C10H2F4O2S (P-1), at 1 GPa; DD-RSH-CAM; theoretical electronic band gap: 5.98 eV
Ni2Ti3O8 (C2/m); SevenNet-l3i5 (machine-learned potential); atomic volume: 10.9 Å³ per atom
rhombohedral ordered Hg0.4Zn0.6S0.2Se0.8 (R3m); MACE-MPA-0 (machine-learned potential); arithmetic mean of the Voigt and Reuss shear moduli: 19.10 GPa; Hill-averaged Young's modulus: 50.90 GPa; single-crystal elastic constant C11: 79.63 GPa; single-crystal elastic constant C12: 35.10 GPa; single-crystal elastic constant C13: 32.25 GPa; single-crystal elastic constant C33: 98.84 GPa
orthorhombic CuPdTi4 (Cmmm); vdW-DF2; theoretical electronic band gap: 0.00 eV
pyrochlore Pt2Lu2O7, (111) in-plane biaxial strain of -1.2%; mBJ; theoretical electronic band gap: 2.45 eV
orthorhombic CuTa (Cmme), keeping the TaAu lattice; DFT-r2SCAN; bulk modulus: 47 GPa
orthorhombic Al2AuPd6 (Fmmm); MACE-MPA-0 (machine-learned potential); arithmetic mean of the Voigt and Reuss shear moduli: 42.83 GPa; Hill-averaged Young's modulus: 117.1 GPa; Poisson's ratio (Hill): 0.367; aggregate compressional wave velocity VP: 4.363 km/s; S-wave velocity of the polycrystalline material: 2.000 km/s; θD from the mean sound velocity: 270.1 K
tetragonal CrHfN (P4/nmm); r²SCAN+rVV10; mean density of states in a window of roughly ±0.2 eV centred on EF: 0.490 states/eV per atom
orthorhombic AgIrLa (Imma); DFT-PBEsol (remark: without LO-TO splitting); highest Γ-point phonon frequency: 254 1/cm
ZnRh7 (Fm-3m); DFT-HSE06; bulk modulus: 266 GPa
monoclinic C2N4O4Te3 (C2/c), +2.4% strain applied along the [010] axis; HSE06+D3; theoretical Eg (direct): 1.465 eV; strain energy per atom: 0.645 meV atom⁻¹; tension-positive uniaxial stress: 0.682 GPa
Sn4SeS5Te2 (P1); DFT (LDA); mean density of states in a window of roughly ±0.4 eV centred on EF: 0.172 states/eV per atom
Ca2IrAlO6 (C2/m); DFT-r2SCAN; lattice parameter a: 9.255 angstrom; lattice constant b: 5.341 angstrom; lattice parameter c: 5.407 angstrom; D_calc: 6.042 g/cc; average nearest-neighbor distance: 1.983 angstrom; conventional-cell β: 125.6 deg
Ti5Ni4Pt (P4/mmm); r²SCAN+rVV10; formation energy per atom: -0.45 eV per atom
TiNbMn2 (P4/mmm); DFT-PBEsol; atomic volume: 13.3 Å³ per atom
tetragonal Ag5ZrMg4 (P4/mmm); DFT-PBEsol; mean density of states in a window of roughly ±0.2 eV centred on EF: 0.472 states/eV per atom; arithmetic mean of the Voigt and Reuss shear moduli: 34.81 GPa; Hill-averaged Young's modulus: 91.20 GPa; single-crystal elastic constant C11: 107.6 GPa; single-crystal elastic constant C12: 63.49 GPa; single-crystal elastic constant C13: 70.44 GPa
tetragonal SnPb3Se2Te2 (P4mm); DFT-PBEsol (remark: doubtful: the gap is so narrow that the bands may be crossed or inverted); theoretical electronic band gap: 0.03 eV
cubic Fe5Hf (F-43m), (001) in-plane biaxial strain of +2%; DFT-r2SCAN; atomic volume: 13.6 Å³ per atom
cubic Cu4FeHf (F-43m); BLYP (remark: doubtful: it includes the strain energy of another functional's geometry); formation energy per atom: 0.07 eV per atom
monoclinic ZrGeSi2O8 (Pm); DFT-PBEsol; formation energy per atom: -2.61 eV per atom
Ru3NiAl4 (Cmmm); PET-OMat-S (machine-learned potential); arithmetic mean of the Voigt and Reuss shear moduli: 102.7 GPa; Hill-averaged Young's modulus: 259.1 GPa; Poisson's ratio (Hill): 0.262; aggregate compressional wave velocity VP: 6.572 km/s; S-wave velocity of the polycrystalline material: 3.734 km/s; θD from the mean sound velocity: 522.4 K
rhombohedral ordered SnS0.4Se0.2Te0.4 (R-3m), (0001) in-plane biaxial strain of +1.6%; DFT-r2SCAN; ε⊥ (normal to the (0001) plane): -1.608 %
tetragonal Sn3AuRh4 (P4/mmm); vdW-DF-cx; mean density of states in a window of roughly ±0.2 eV centred on EF: 0.426 states/eV per atom
orthorhombic GaAlCoSc (Cmc2_1); PET-OMat-S (machine-learned potential); bulk modulus: 105 GPa
tetragonal PbAlMn (P4/nmm); PET-OMat-S (machine-learned potential); arithmetic mean of the Voigt and Reuss shear moduli: 32.63 GPa; Hill-averaged Young's modulus: 78.45 GPa; single-crystal elastic constant C11: 78.62 GPa; single-crystal elastic constant C12: 41.13 GPa; single-crystal elastic constant C13: 17.69 GPa; single-crystal elastic constant C33: 85.80 GPa
orthorhombic PdPtBa2Si4 (Amm2); MACE-MPA-0 (machine-learned potential); min. optical phonon freq. at Γ (imag. as negative): 24.16 1/cm
orthorhombic ordered Mo0.75W0.25Te2 (Imm2), under uniaxial strain of -2.4% in the [100] direction, other dimensions fixed; r²SCAN+rVV10; directionally averaged hole effective mass (harmonic mean): 0.644 m_e; tension-positive uniaxial stress: -3.466 GPa
monoclinic ordered Cs1.5K0.5AgAs (Pm); DFT-PBEsol; formation energy per atom: -0.36 eV per atom
AmS2 (P21/m); DFT-r2SCAN (remark: not the ground state); mean density of states in a window of roughly ±0.4 eV centred on EF: 0.996 states/eV per atom; highest spin moment of any atom: 5.931 μ_B
A15 Zr3Au (Pm-3n); vdW-DF2; formation energy per atom: -0.30 eV per atom
trigonal Mg2NbZr3C2 (P3m1); DFT (LDA) (remark: doubtful: it includes the strain energy of another functional's geometry); formation energy per atom: -0.45 eV per atom
monoclinic Sn2InPd8 (C2/m); DFT-PBEsol; θD from the mean sound velocity: 249.9 K